diamond(111), with one H on each top C atom, after replacing 18.3 H per nm² by Cl, 0.88 nm² cell by r2SCAN+rVV10 (remark: a rebuilt layer, which a real surface needn't reach) → mean Bader charge before the modification (surface C bonded to 1 Cl of the added atoms) 0.00 e, mean Bader charge after the modification (surface C bonded to 1 Cl of the added atoms) 0.13 e, mean length of the intact back bonds to C before the modification (surface C bonded to 1 Cl of the added atoms) 1.540 Å, mean length of the intact back bonds to C after the modification (surface C bonded to 1 Cl of the added atoms) 1.540 Å
4H-SiC(0001) with one H on each top Si atom, after adsorbing 4.1 HCl per nm², 0.98 nm² cell by r2SCAN+rVV10 (remark: a rebuilt layer, which a real surface needn't reach; on the hexagonally stacked one of this polytype's two terraces) → mean Bader charge before the modification (lifted surface C bonded to 1 H of the added atoms) -2.89 e, mean Bader charge after the modification (lifted surface C bonded to 1 H of the added atoms) -1.52 e, mean length of the intact back bonds to Si before the modification (lifted surface C bonded to 1 H of the added atoms) 1.879 Å, mean length of the intact back bonds to Si after the modification (lifted surface C bonded to 1 H of the added atoms) 1.863 Å